Calculations on Hf2ZrS4Se2 (Cm) with rVV10 yield a bulk modulus of 38 GPa. Calculations on tetragonal Mg4La5Al (P4/mmm) with PET-OMat-S (machine-learned potential) yield a bulk modulus of 35 GPa. With DFT-PBEsol, we obtain for tetragonal MoO3 (P4/nmm) a bulk modulus of 121 GPa. Calculations on monoclinic Zr4SiGe7 (Cm) with DFT-r2SCAN yield a bulk modulus of 118 GPa. With DFT-PBEsol, we obtain for V2MoAl (P42/mmc) a bulk modulus of 195 GPa. With DFT-PBEsol, we obtain for orthorhombic BaSr4Ca (Amm2) a bulk modulus of 12 GPa. Calculations on VAu5 (P2/m) with MACE-MPA-0 (machine-learned potential) yield a bulk modulus of 128 GPa. Calculations on PdCu4 (C2/m) with MEAM (force field) yield a bulk modulus of 156 GPa. Calculations on Pt5Sn2 (P4/mmm) with PET-OMat-S (machine-learned potential) yield a bulk modulus of 170 GPa. With PET-OMat-S (machine-learned potential), we obtain for monoclinic In3Al3N5As (Cm) a bulk modulus of 110 GPa. Calculations on Al2SiSe (I-42d) with DFT-r2SCAN yield a bulk modulus of 66 GPa. Calculations on Cu4In2SnSb (Pm) with MACE-MPA-0 (machine-learned potential) yield a bulk modulus of 69 GPa. With PET-OMat-S (machine-learned potential), we obtain for monoclinic Ag3In2GaSe6 (C2) a bulk modulus of 46 GPa. With PET-MAD-S 1.6 (machine-learned potential), we obtain for orthorhombic SnSi4C2Ge3 (Imm2) a bulk modulus of 106 GPa. Calculations on monoclinic MgPb6S7 (C2/m) with DFT-PBEsol yield a bulk modulus of 57 GPa. With DFT-PBEsol, we obtain for orthorhombic YLuNi2In4 (Amm2) a bulk modulus of 94 GPa. With DFT-PBEsol, we obtain for hexagonal Zr3FeAl3Si2 (P-62m) a bulk modulus of 140 GPa. Calculations on SrAg2Te2 (I4/mmm) with DFT (LDA) yield a bulk modulus of 57 GPa. Calculations on monoclinic Pt6Ni5Al (C2/m) with DFT-PBEsol yield a bulk modulus of 243 GPa. With HSE06+D3(BJ), we obtain for trigonal Nb3PtS8 (P-3m1) a bulk modulus of 53 GPa. Calculations on triclinic Cs2AuCuTeSe (P1) with DFT-HSE06 yield a bulk modulus of 12 GPa. Calculations on tetragonal PtNi8 (I4/mmm) with DFT-PBEsol yield a bulk modulus of 234 GPa. With PET-OMat-S (machine-learned potential), we obtain for tetragonal HgMgSe2 (I-42d) a bulk modulus of 43 GPa. Calculations on orthorhombic TaNbCo (Fmmm) with DFT-PBEsol yield a bulk modulus of 228 GPa.